DFT results

Calculations on Si-site Re in cubic perovskite SrSiO3 (substituted fraction x = 1/8) with HISS yield a calculated largest energy gap near the Fermi level of 4.214 eV, a calculated gap between the highest occupied and lowest unoccupied levels of 4.214 eV, a total spin magnetic moment of the cell of 3 μ_B and a maximum site-projected spin moment of 1.729 μ_B.

With HSE06, we obtain for a neutral Sr vacancy (3-fold site) in Sr2Zn2Sb2O in P63/mmc (42-atom cell) (remark: doubtful: a hybrid seldom loses a moment, so this one has probably kept a false state from its start) a calculated largest energy gap near the Fermi level of 1.022 eV, a calculated gap between the highest occupied and lowest unoccupied levels of 0.000 eV, a total spin magnetic moment of the cell of 0.000 μ_B and a maximum site-projected spin moment of 0.000 μ_B.